- ZnO (#216), (110) face, film 8.0 angstroms in thickness: LDA ionization energy 6.26 eV; vs lab value: ZnO (P63mc): ionisation energy = 7.47 eV
- GaInAl₂TeSe₃ (#8), freestanding sheet, 4L: optB88-vdW (remark: doubtful) electron affinity 5.07 eV